Calculated properties

| Formula | System | Theory | Remark | Ga 2p BE shift vs. mean Ga BE of the defect-free film [eV] |
|---|---|---|---|---|
| amorphous In-Ga-O with In:Ga = 1:5 | Ga atom (neighbours O at 1.86, 1.86 and 1.87 Å; H at 1.55 Å; nearest metal Ga at 3.23 Å; 1.55 Å from the defect) at an O vacancy holding one H (charge +1; as H on metal; the missing O was bonded to 1 In and 2 Ga; nearest metals Ga at 1.7 Å, In at 2.2 Å, Ga at 2.8 Å, Ga at 3.0 Å and Ga at 3.3 Å) | LAK ΔSCF on r2SCAN geometries | not checked against measurements; a learned potential made the glass; includes a lasting rearrangement of the glass; without the cell's charged background, about 0.2 eV higher per unit of positive charge | -0.51 |
| amorphous Ga-Zn-O with Ga:Zn = 1:2 | Ga atom (with a share of the trapped electrons; neighbours O at 1.90, 1.94 and 1.97 Å; nearest metal Zn at 2.40 Å; 1.92 Å from the defect) at an O vacancy holding one H (charge -1; as H on metal; the missing O was bonded to 2 Ga and 1 Zn; nearest metals Zn at 1.8 Å, Ga at 1.9 Å, Ga at 2.1 Å, Zn at 2.7 Å and Ga at 3.4 Å) | LAK ΔSCF on r2SCAN geometries | not checked against measurements; a learned potential made the glass; metals trap two of the electrons, and in HSE06 such forms are almost never as stable as charge +1; without the cell's charged background, about 0.2 eV higher per unit of positive charge | -0.57 |